First-principles data

formula, space group, system, theory, calculated energy gap [eV], lab value
rock-salt yttrium nitride, "Fm-3m, #225", -0.75% [001] uniaxial strain, QSGW, 1.32, unstrained YN (Fm-3m): band gap = 1.5 eV